Relaxed structures from a DFT study of F on O's site next to Ge on Y's site in Y2O3 (Ia-3)

They can include metastable forms and reference structures, such as a clean host or a free molecule. Learned potentials proposed many of the starting structures, and made any amorphous part.

A periodic cell (FGeO95Y63, charge -1, net moment 1 μB), relaxed in DD-r2SCAN (26.7% exact exchange):
160
Lattice="0 -10.5661 -10.5661 10.5661 0 10.5661 -10.5661 -10.5661 0" pbc="T T T"
O -1.615 -11.842 -9.413
O -4.135 -14.254 -9.294
O -6.546 -16.976 -8.964
Y -7.904 -18.545 -7.941
Y -4.94 -15.862 -7.913
Y -2.645 -13.215 -7.921
Y -0.366 -10.557 -7.923
O -6.549 -14.694 -6.877
O -4.016 -11.722 -6.891
O 1.223 -9.414 -6.898
O -4.102 -17.436 -6.53
O -1.156 -12.17 -6.548
O -6.62 -19.289 -6.399
O -9.003 -17.093 -6.443
O -3.676 -14.578 -6.428
O -1.627 -9.291 -6.441
Y -5.286 -13.21 -5.629
Y 0.005 -7.92 -5.632
Y -2.637 -16.193 -5.27
Y -7.931 -15.514 -5.285
Y -2.645 -10.907 -5.287
Y 2.683 -10.198 -5.338
Y -5.306 -18.483 -4.938
Y 0.008 -13.191 -4.922
O -3.668 -19.861 -4.117
O -6.891 -17.086 -4.088
O -1.574 -14.589 -4.133
O 1.568 -11.816 -4.088
O -3.68 -9.295 -4.119
O -1.146 -17.458 -4.009
O -6.441 -14.23 -4.017
O -4.126 -12.17 -4.032
O 1.151 -8.945 -4.014
O -1.17 -6.877 -4.016
O -3.999 -16.982 -3.659
O -9.301 -14.684 -3.675
O 1.283 -14.692 -3.673
O -1.272 -11.713 -3.69
O 4.023 -9.41 -3.639
Y -2.617 -13.216 -2.674
Y 2.651 -13.187 -2.661
Y 0.353 -10.556 -2.65
Y -2.646 -18.489 -2.64
Y -0.325 -15.859 -2.643
Y -5.635 -15.847 -2.639
Y -7.913 -13.206 -2.625
Y -4.923 -10.566 -2.64
Y 5.629 -10.561 -2.646
Y -2.642 -7.922 -2.632
Y 2.641 -7.923 -2.642
Y -0.346 -5.282 -2.641
O -1.282 -19.986 -1.607
O 1.279 -17.026 -1.61
O -3.999 -14.679 -1.605
O -6.52 -11.701 -1.555
O 4.026 -11.726 -1.598
O -1.274 -9.41 -1.597
O 1.262 -6.429 -1.589
O -1.14 -14.259 -1.278
O -9.417 -12.172 -1.268
O 1.17 -12.167 -1.264
O 6.437 -8.964 -1.263
O 4.124 -6.884 -1.256
O -1.166 -3.681 -1.268
O -1.59 -17.122 -1.157
O -6.865 -14.594 -1.186
O 3.675 -14.579 -1.159
O -3.614 -11.837 -1.242
O 6.886 -11.84 -1.163
O -4.124 -8.979 -1.235
O -1.605 -6.549 -1.154
O 1.6 -9.298 -1.149
Y -5.187 -13.202 -0.379
Y 0.002 -18.498 -0.343
Y 5.279 -13.214 -0.345
Y -0.004 -7.93 -0.342
Y 2.642 -16.202 0.009
Y -2.627 -15.523 -0.007
Y -7.949 -10.874 0.009
Y 2.646 -10.912 -0.003
Y -2.644 -10.255 0.002
Y 7.918 -10.225 -0.003
Y 2.641 -5.602 0.008
Y -2.652 -4.946 0.005
Y 0.022 -13.214 0.333
Y 5.276 -7.925 0.342
Y -0.003 -2.648 0.347
Y -5.324 -7.936 0.359
F -6.9 -12.764 0.949
O -7.036 -9.147 0.929
O -1.547 -11.833 1.136
O 6.883 -6.558 1.148
O 1.611 -14.579 1.158
O -4.137 -14.29 1.243
O 3.682 -9.304 1.158
O -3.671 -6.562 1.175
O 1.535 -4.046 1.182
O 1.121 -17.422 1.252
O 4.134 -12.169 1.267
O -1.165 -8.968 1.273
O 9.394 -8.963 1.261
O 1.157 -6.907 1.271
O -1.275 -14.686 1.588
O 1.284 -11.721 1.606
O 6.546 -9.412 1.603
O 4.011 -6.445 1.601
O -1.29 -4.14 1.608
O 1.251 -1.141 1.619
O -3.989 -9.408 1.698
Ge -4.965 -10.926 2.176
Y 0.342 -15.854 2.642
Y -2.657 -13.193 2.582
Y 2.647 -13.213 2.642
Y -0.334 -10.57 2.64
Y 4.939 -10.568 2.64
Y 2.644 -7.929 2.639
Y 7.916 -7.919 2.64
Y 0.329 -5.308 2.636
Y 5.613 -5.279 2.637
Y -2.627 -7.905 2.674
Y 2.53 -2.637 2.77
O -4 -11.63 3.643
O 1.276 -9.418 3.683
O -1.261 -6.448 3.703
O 9.277 -6.429 3.676
O 3.989 -4.148 3.669
O 1.159 -14.232 4.015
O -1.174 -12.17 4.003
O 4.133 -8.966 4.018
O 6.426 -6.875 4.016
O 1.103 -3.729 4.042
O 3.683 -11.832 4.124
O -1.579 -9.299 4.138
O 1.609 -6.564 4.129
O 6.873 -3.983 4.099
O 3.505 -1.442 4.314
Y 5.229 -2.612 4.93
Y 0.015 -7.93 4.95
Y -2.637 -10.889 5.29
Y 2.648 -10.226 5.285
Y 7.913 -5.611 5.273
Y 2.643 -4.958 5.296
Y -0.002 -13.207 5.619
Y 5.284 -7.924 5.63
O 1.604 -11.835 6.439
O 3.675 -6.566 6.446
O 8.962 -4.014 6.435
O 4.142 -3.7 6.548
O 6.437 -1.595 6.525
O 1.168 -8.969 6.55
O -1.275 -11.727 6.876
O 4.024 -9.42 6.886
O 6.548 -6.438 6.883
Y 0.335 -10.575 7.918
Y 2.654 -7.947 7.946
Y 4.937 -5.284 7.928
Y 7.915 -2.645 7.915
O 6.548 -4.129 8.963
O 4.143 -6.876 9.294
O 1.556 -9.333 9.376

A periodic cell (FGeO95Y63, charge +2), relaxed in r2SCAN:
160
Lattice="0 -10.6089 -10.6089 10.6089 0 10.6089 -10.6089 -10.6089 0" pbc="T T T"
O -1.629 -11.886 -9.454
O -4.176 -14.3 -9.326
O -6.582 -17.075 -8.995
Y -7.963 -18.574 -7.953
Y -4.959 -15.939 -7.961
Y -2.653 -13.275 -8
Y -0.366 -10.608 -7.957
O -4.262 -11.648 -6.99
O -6.564 -14.729 -6.927
O 1.254 -9.451 -6.915
O -6.471 -19.605 -6.576
O -4.135 -17.514 -6.574
O -1.247 -12.211 -6.583
O -9.021 -17.178 -6.463
O -3.681 -14.607 -6.455
O -1.631 -9.334 -6.459
Y -5.262 -13.34 -5.613
Y -0.004 -7.959 -5.641
Y -2.632 -16.267 -5.299
Y -7.957 -15.577 -5.306
Y -2.659 -10.933 -5.285
Y 2.648 -10.264 -5.304
Y -5.303 -18.569 -4.959
Y -0.005 -13.258 -4.961
O -6.91 -17.187 -4.153
O -3.698 -19.946 -4.132
O -1.603 -14.638 -4.143
O -4.138 -12.22 -4.064
O 1.608 -11.883 -4.135
O -3.691 -9.332 -4.132
O -1.146 -17.53 -4.033
O -6.452 -14.31 -4.04
O 1.156 -8.994 -4.033
O -1.172 -6.908 -4.032
O -4.02 -17.074 -3.696
O -9.331 -14.751 -3.716
O 1.279 -14.74 -3.685
O -1.288 -11.749 -3.711
O 4.026 -9.459 -3.683
Y -2.649 -18.565 -2.652
Y -5.638 -15.915 -2.653
Y -0.336 -15.913 -2.652
Y 0.342 -10.606 -2.651
Y 2.646 -7.952 -2.658
Y -0.341 -5.305 -2.657
Y -7.958 -13.266 -2.647
Y -2.64 -13.265 -2.644
Y 2.65 -13.248 -2.628
Y -4.961 -10.614 -2.647
Y 5.644 -10.605 -2.645
Y -2.647 -7.957 -2.637
O -1.279 -20.078 -1.599
O 1.281 -17.084 -1.613
O -4.023 -14.754 -1.61
O -6.584 -11.758 -1.623
O -1.282 -9.446 -1.605
O 1.272 -6.459 -1.606
O 4.046 -11.762 -1.497
O -1.154 -14.304 -1.271
O -9.453 -12.223 -1.284
O 1.165 -12.199 -1.261
O -4.158 -9.006 -1.278
O 4.147 -6.892 -1.287
O -1.166 -3.702 -1.277
O -1.6 -17.193 -1.161
O -6.913 -14.631 -1.168
O -3.699 -11.881 -1.173
O 6.927 -11.894 -1.165
O 1.588 -9.335 -1.173
O 6.477 -9.012 -1.242
O -1.613 -6.574 -1.159
O 3.716 -14.615 -1.112
Y -0.008 -18.569 -0.341
Y -5.303 -13.261 -0.345
Y 5.356 -13.25 -0.338
Y -0.004 -7.957 -0.348
Y 2.661 -16.272 -0.005
Y -2.648 -15.579 0.002
Y -7.96 -10.953 0.003
Y 2.659 -10.865 0.024
Y -2.651 -10.267 0.003
Y 7.956 -10.282 -0.025
Y 2.648 -5.636 -0.007
Y -2.652 -4.969 -0.007
Y 0.003 -13.252 0.334
Y -5.305 -7.966 0.347
Y 5.263 -7.929 0.311
Y 0 -2.653 0.337
O 3.613 -9.178 1.004
O 1.644 -14.628 1.168
O -1.584 -11.879 1.158
O -6.92 -9.333 1.16
O -3.696 -6.578 1.161
O 6.917 -6.619 1.166
O 1.593 -4.031 1.156
O 1.145 -17.519 1.274
O -4.139 -14.312 1.268
O -6.47 -12.218 1.269
O -1.148 -9.005 1.278
O 9.373 -9.006 1.276
O 1.172 -6.931 1.28
O -1.263 -14.754 1.603
O 1.33 -11.778 1.624
O 4.371 -11.836 1.622
O -4.028 -9.449 1.609
O 4.027 -6.437 1.617
O -1.297 -4.136 1.619
O 1.254 -1.155 1.606
O 6.415 -9.6 1.706
Y 0.332 -15.924 2.647
Y 2.624 -13.311 2.627
Ge 5.235 -10.595 2.625
Y 2.656 -7.979 2.57
Y 5.641 -5.288 2.648
Y -2.651 -13.26 2.651
Y -5.651 -10.61 2.654
Y -0.333 -10.611 2.653
Y -2.644 -7.963 2.652
Y 7.946 -7.941 2.682
Y 0.355 -5.307 2.657
Y 2.649 -2.646 2.652
O -4.028 -11.768 3.697
O 1.326 -9.455 3.7
O -1.26 -6.466 3.696
O 9.306 -6.472 3.685
O 4.027 -4.134 3.701
O 4.381 -9.5 3.788
O 1.188 -14.277 4.001
O -1.152 -12.218 4.024
O 6.42 -6.932 4.023
O 1.147 -3.693 4.032
O -1.583 -9.339 4.143
O 1.646 -6.594 4.128
O 6.912 -4.032 4.144
O 3.691 -1.271 4.143
F 3.514 -12.111 4.395
Y 0.014 -7.948 4.949
Y 5.3 -2.646 4.963
Y -2.653 -10.949 5.303
Y 2.609 -10.263 5.336
Y 7.948 -5.642 5.309
Y 2.656 -4.956 5.304
Y -0.006 -13.259 5.642
Y 5.352 -7.973 5.648
O 1.613 -11.87 6.449
O 3.715 -6.605 6.431
O 9 -4.033 6.453
O 1.181 -9.014 6.564
O 4.143 -3.695 6.597
O 6.457 -1.602 6.587
O 4.036 -9.451 6.832
O -1.268 -11.775 6.906
O 6.558 -6.489 6.899
Y 7.963 -2.652 7.94
Y 0.34 -10.613 7.963
Y 2.657 -7.954 7.955
Y 4.955 -5.3 7.956
O 6.562 -4.121 9.015
O 4.144 -6.91 9.328
O 1.606 -9.334 9.441

A periodic cell (FGeO95Y63), relaxed in r2SCAN:
160
Lattice="0 -10.6089 -10.6089 10.6089 0 10.6089 -10.6089 -10.6089 0" pbc="T T T"
O -1.617 -11.889 -9.453
O -4.156 -14.303 -9.331
O -6.587 -17.058 -8.991
Y -7.96 -18.556 -7.952
Y -4.968 -15.909 -7.95
Y -2.666 -13.264 -7.953
Y -0.347 -10.623 -7.944
O -6.583 -14.748 -6.908
O -4.036 -11.767 -6.914
O 1.269 -9.458 -6.905
O -6.492 -19.614 -6.558
O -4.159 -17.522 -6.572
O -1.174 -12.217 -6.581
O -9.006 -17.185 -6.453
O -3.703 -14.638 -6.459
O -1.602 -9.344 -6.469
Y -0.012 -7.948 -5.656
Y -5.311 -13.257 -5.646
Y -2.663 -16.257 -5.294
Y -7.961 -15.565 -5.3
Y -2.661 -10.95 -5.306
Y 2.609 -10.176 -5.24
Y -5.311 -18.563 -4.95
Y 0.001 -13.245 -4.969
O -3.707 -19.957 -4.152
O -1.602 -14.634 -4.162
O 1.622 -11.859 -4.169
O -6.919 -17.181 -4.133
O -3.697 -9.326 -4.148
O -1.167 -17.522 -4.031
O -6.463 -14.304 -4.026
O -4.141 -12.215 -4.037
O 1.158 -8.973 -4.014
O -1.155 -6.925 -4.023
O -4.036 -17.079 -3.69
O -9.34 -14.759 -3.697
O 1.262 -14.724 -3.712
O -1.263 -11.763 -3.707
O 4.019 -9.423 -3.662
Y -2.651 -18.573 -2.653
Y -0.339 -15.912 -2.662
Y -2.647 -13.262 -2.66
Y 2.651 -13.255 -2.653
Y -4.963 -10.609 -2.659
Y 5.648 -10.623 -2.661
Y -0.346 -5.306 -2.651
Y -5.646 -15.901 -2.646
Y -7.958 -13.261 -2.648
Y 0.335 -10.601 -2.639
Y -2.664 -7.954 -2.647
Y 2.653 -7.927 -2.619
O -6.591 -11.767 -1.658
O -1.274 -20.065 -1.609
O 1.275 -17.073 -1.611
O -4.013 -14.759 -1.627
O 4.026 -11.76 -1.604
O -1.28 -9.446 -1.604
O 1.278 -6.439 -1.58
O -1.149 -14.306 -1.285
O -9.449 -12.23 -1.253
O 1.152 -12.201 -1.279
O -4.155 -8.996 -1.268
O 6.458 -9.01 -1.282
O 4.143 -6.894 -1.258
O -1.169 -3.708 -1.275
O -1.601 -17.195 -1.17
O -3.675 -11.876 -1.184
O 6.911 -11.886 -1.161
O -1.614 -6.58 -1.156
O -6.917 -14.629 -1.142
O 3.682 -14.632 -1.146
O 1.6 -9.321 -1.15
Y 0.007 -18.573 -0.346
Y 5.296 -13.258 -0.342
Y -5.287 -13.24 -0.339
Y -0.006 -7.947 -0.335
Y 2.643 -16.254 0.005
Y -2.647 -15.576 -0.011
Y -7.91 -10.983 0.031
Y 2.65 -10.946 0.004
Y -2.664 -10.261 -0.002
Y 7.954 -10.267 -0.005
Y 2.677 -5.633 0.02
Y -2.67 -4.967 0
Y 0.002 -13.258 0.338
Y 5.309 -7.963 0.344
Y -5.321 -7.947 0.35
Y -0.044 -2.652 0.328
O -6.259 -11.997 1.145
O -1.603 -11.873 1.147
O 6.935 -6.608 1.137
O 1.608 -14.632 1.162
O -6.941 -9.291 1.172
O 3.69 -9.329 1.165
O -3.705 -6.578 1.166
O 1.594 -3.992 1.219
O 1.15 -17.515 1.277
O -4.134 -14.323 1.264
O 4.142 -12.21 1.277
O -1.167 -8.988 1.279
O 9.466 -9.024 1.272
O 1.16 -6.893 1.279
O -1.265 -14.755 1.592
O 1.273 -11.763 1.608
O 6.579 -9.46 1.605
O -4.035 -9.437 1.623
O 4.039 -6.47 1.604
O -1.289 -4.155 1.604
O 1.262 -1.27 1.651
Y -2.647 -13.262 2.629
Y -5.607 -10.592 2.628
Y 7.967 -7.968 2.64
Ge 2.305 -2.768 2.55
Y 0.344 -15.906 2.651
Y 2.648 -13.256 2.655
Y -0.346 -10.605 2.652
Y 4.954 -10.604 2.656
Y -2.661 -7.955 2.663
Y 2.655 -7.946 2.663
Y 0.303 -5.337 2.661
Y 5.67 -5.327 2.658
O -4.041 -11.808 3.696
O 1.272 -9.446 3.699
O -1.293 -6.471 3.706
O 9.347 -6.477 3.69
O 4.203 -4.377 3.929
O 1.127 -3.669 3.944
O 1.158 -14.301 4.032
O -1.156 -12.214 4.025
O 4.14 -8.991 4.032
O 6.499 -6.944 4.029
O 3.692 -11.877 4.149
O -1.618 -9.34 4.148
O 7.011 -4.047 4.13
O 1.58 -6.577 4.151
F 3.931 -1.14 4.461
Y -0.008 -7.969 4.972
Y 5.376 -2.784 4.975
Y -2.66 -10.973 5.3
Y 2.65 -10.262 5.311
Y 7.975 -5.671 5.304
Y 2.67 -4.975 5.303
Y 5.299 -7.938 5.648
Y -0.005 -13.262 5.65
O 1.604 -11.885 6.467
O 3.681 -6.58 6.491
O 9.003 -4.04 6.472
O 1.155 -9.004 6.59
O 4.151 -3.673 6.631
O 6.479 -1.641 6.581
O -1.274 -11.772 6.918
O 4.033 -9.442 6.906
O 6.574 -6.453 6.916
Y 0.354 -10.618 7.971
Y 2.655 -7.968 7.972
Y 4.948 -5.303 7.972
Y 7.956 -2.659 7.958
O 6.57 -4.147 9.01
O 4.14 -6.909 9.349
O 1.618 -9.35 9.466

A periodic cell (FGeO95Y63, charge -1, net moment 1 μB), relaxed in r2SCAN:
160
Lattice="0 -10.6089 -10.6089 10.6089 0 10.6089 -10.6089 -10.6089 0" pbc="T T T"
O -1.621 -11.892 -9.453
O -4.154 -14.311 -9.33
O -6.575 -17.044 -9.001
Y -7.935 -18.621 -7.973
Y -2.656 -13.269 -7.954
Y -0.367 -10.6 -7.956
Y -4.961 -15.926 -7.946
O -6.578 -14.756 -6.906
O -4.03 -11.767 -6.92
O 1.232 -9.454 -6.926
O -4.121 -17.507 -6.559
O -1.158 -12.22 -6.577
O -9.039 -17.166 -6.468
O -3.691 -14.635 -6.452
O -1.632 -9.327 -6.465
O -6.64 -19.372 -6.431
Y -5.308 -13.264 -5.652
Y 0.005 -7.952 -5.655
Y 2.695 -10.239 -5.361
Y -2.649 -16.257 -5.291
Y -7.964 -15.577 -5.307
Y -2.656 -10.951 -5.31
Y -5.327 -18.559 -4.958
Y 0.007 -13.245 -4.943
O -1.581 -14.646 -4.152
O -3.683 -19.94 -4.135
O -6.92 -17.158 -4.109
O 1.576 -11.866 -4.108
O -3.695 -9.331 -4.139
O -1.149 -17.529 -4.023
O -6.465 -14.289 -4.032
O -4.144 -12.219 -4.046
O 1.155 -8.982 -4.03
O -1.172 -6.905 -4.031
O -4.013 -17.049 -3.674
O 1.289 -14.754 -3.688
O -9.336 -14.746 -3.691
O -1.279 -11.759 -3.705
O 4.038 -9.45 -3.655
Y -2.657 -18.564 -2.651
Y -5.658 -15.912 -2.651
Y -0.326 -15.923 -2.654
Y -2.627 -13.269 -2.685
Y 2.661 -13.241 -2.671
Y -4.944 -10.608 -2.651
Y 0.355 -10.599 -2.662
Y 5.651 -10.604 -2.656
Y 2.652 -7.955 -2.653
Y -0.347 -5.304 -2.652
Y -7.945 -13.26 -2.636
Y -2.652 -7.955 -2.643
O -1.289 -20.069 -1.614
O 1.285 -17.093 -1.617
O -4.014 -14.74 -1.613
O 4.04 -11.771 -1.604
O -6.549 -11.748 -1.563
O -1.281 -9.451 -1.605
O 1.269 -6.454 -1.596
O -1.143 -14.317 -1.285
O -9.457 -12.222 -1.276
O 1.172 -12.216 -1.271
O 6.461 -9.001 -1.27
O 4.143 -6.913 -1.263
O -1.168 -3.696 -1.275
O -1.597 -17.193 -1.159
O -6.894 -14.652 -1.189
O 3.69 -14.637 -1.161
O -3.629 -11.886 -1.244
O 6.914 -11.89 -1.165
O 1.606 -9.334 -1.153
O -4.143 -9.015 -1.245
O -1.612 -6.578 -1.157
Y -5.206 -13.258 -0.384
Y 0.001 -18.572 -0.343
Y 5.3 -13.267 -0.346
Y -0.004 -7.962 -0.343
Y 2.652 -16.266 0.009
Y -2.637 -15.586 -0.006
Y 2.657 -10.956 -0.003
Y -7.981 -10.919 0.008
Y -2.656 -10.296 0.003
Y 7.95 -10.268 -0.003
Y 2.651 -5.624 0.007
Y -2.662 -4.966 0.005
Y 0.021 -13.267 0.334
Y 5.297 -7.956 0.343
Y -0.003 -2.659 0.348
Y -5.344 -7.967 0.359
O -7.057 -9.191 0.939
F -6.917 -12.812 0.962
O -1.554 -11.882 1.139
O 1.617 -14.636 1.161
O -4.158 -14.347 1.249
O 3.697 -9.339 1.161
O -3.685 -6.589 1.177
O 6.911 -6.586 1.151
O 1.542 -4.061 1.184
O 1.124 -17.493 1.258
O 4.152 -12.219 1.274
O -1.166 -9.003 1.279
O 9.435 -8.999 1.268
O 1.159 -6.936 1.278
O -1.283 -14.747 1.594
O 1.291 -11.767 1.612
O 6.574 -9.452 1.609
O 4.024 -6.469 1.607
O -1.297 -4.159 1.614
O 1.258 -1.144 1.625
O -4.002 -9.44 1.699
Ge -5.006 -10.962 2.196
Y -2.672 -13.242 2.592
Y 2.655 -7.961 2.65
Y 0.33 -5.33 2.646
Y 5.635 -5.3 2.649
Y 0.342 -15.918 2.652
Y 2.657 -13.267 2.652
Y -0.335 -10.612 2.651
Y 4.96 -10.611 2.65
Y 7.948 -7.951 2.651
Y -2.637 -7.934 2.684
Y 2.539 -2.648 2.784
O -4.015 -11.681 3.67
O 1.283 -9.458 3.698
O -1.267 -6.47 3.718
O 9.313 -6.453 3.69
O 4.002 -4.167 3.685
O 1.162 -14.29 4.029
O -1.175 -12.218 4.018
O 4.152 -9.003 4.032
O 6.45 -6.904 4.03
O 3.698 -11.882 4.143
O 1.616 -6.592 4.148
O 6.9 -3.999 4.118
O 1.106 -3.744 4.057
O -1.587 -9.334 4.156
O 3.525 -1.444 4.326
Y 0.015 -7.962 4.971
Y 5.252 -2.623 4.952
Y -2.646 -10.933 5.313
Y 2.658 -10.268 5.306
Y 7.945 -5.632 5.293
Y 2.654 -4.979 5.318
Y -0.002 -13.26 5.641
Y 5.306 -7.957 5.652
O 1.61 -11.885 6.463
O 3.69 -6.595 6.471
O 8.998 -4.028 6.459
O 1.171 -9.006 6.579
O 4.16 -3.714 6.577
O 6.461 -1.603 6.557
O -1.282 -11.774 6.906
O 4.038 -9.46 6.914
O 6.576 -6.462 6.91
Y 7.948 -2.656 7.948
Y 0.336 -10.618 7.951
Y 2.665 -7.979 7.977
Y 4.958 -5.306 7.961
O 6.576 -4.148 9
O 4.16 -6.905 9.331
O 1.564 -9.369 9.419
